Simulation summary

HSE06 predicts that an Y-for-Zr substitution complexed with a H interstitial defect in monoclinic ZrO2 (charge +1, spin 1/2, about C1 symmetry, nucleus: Zr with 7 O at 2.06 to 2.31 Å, 2.13 Å from the atom with the most spin) (remark: a lower, rearranged state exists; the sign means little, as η is near 1) has a quadrupole interaction constant eQV_zz/h for zirconium-91 of -24.5 MHz and an asymmetry parameter η of 0.96.

DD-PBE0 on HSE06 geometries gives a N-for-O substitution complexed with an O vacancy defect in zircon (ZrSiO4) (charge +2, spin 1/2, about Cs symmetry, nucleus: Zr with 6 O at 2.05 to 2.33 Å and 1 N at 2.23 Å, 2.23 Å from the atom with the most spin) a quadrupole interaction constant eQV_zz/h for zirconium-91 of -56.5 MHz and a local spin population from Voronoi analysis of -0.008 electrons.